First-principles data

1. O vacancy with added 2 H near the interface of amorphous Al2O3 on ZnO(11-20), distance from interface 1 into the ZnO: 0.5 Å: TASK (remark: one site in one model; the passivant doesn't stay bonded at the defect; a nearby site is lower; a lower state of another sort isn't counted; the same calculation in HSE06 missed its lab check) E<sub>t</sub> − E<sub>v</sub> (+4/+2), ZnO 0.08 eV